DFT results

Formula; Symmetry; Case; Theory; Result
gallium antimonide; No. 216; under uniaxial tension along [210], all other stress components relaxed; DFT-r2SCAN; minimum phonon frequency over q-points commensurate with a small supercell at a tensile strain of 20% (excluding acoustic modes at Γ, imaginary given as negative) 1.48 THz
cobalt; No. 194; sheared along [1̄21̄0] on (101̄0), cell otherwise free to relax; DFT-PBEsol; lowest phonon frequency at 10.5% shear strain (small-supercell wavevectors, translational modes excluded, negative if imaginary) 3.53 THz
platinum dialuminide; No. 225; fluorite structure, strained along the (111) plane normal with transverse dimensions clamped; DFT-r2SCAN; minimum phonon frequency over q-points commensurate with a small supercell at a tensile strain of 18% (excluding acoustic modes at Γ, imaginary given as negative) 0.79 THz